{"formula": "MoRh", "sg": "P4/mmm", "case": "(110) surface, 9.6 Å film", "xc": "r²SCAN", "DOS within ~0.2 eV of E_F [states/eV per atom]": 0.933}
{"formula": "KHS", "sg": "Pmc2₁", "xc": "HSE", "median ħω of optical transitions [eV]": 9.233}
{"formula": "CmAs", "case": "slab model of the (001) surface, thickness ca. 12 Å, Cm → Sn substitution at the outermost Cm positions", "xc": "PBEsol+SOC", "vacuum work function [eV]": 5.02}
{"formula": "Mg₅Zn", "sg": "P4/mmm", "case": "neutral magnesium vacancy (V_Mg) (site 2 of 3), 54-atom supercell, Zn-rich conditions", "xc": "MACE-MPA-0 (machine-learned potential)", "E_f [eV]": 0.76}